We ran HSE06 on MgAg₂GeSe₄ (I-4) and found that its formation energy is -0.6 eV/atom.

We ran PBEsol on SrBaO₂ (I4₁/amd) and found that its formation energy is -2.7 eV/atom.

We ran optB88-vdW on Sn₃SiGe₄ (Amm2) and found that its formation energy is 0.1 eV/atom.

We ran MACE-MPA-0 (machine-learned potential) on hafnium germanate (HfGeO₄) (C222₁) and found that its formation energy is -2.6 eV/atom.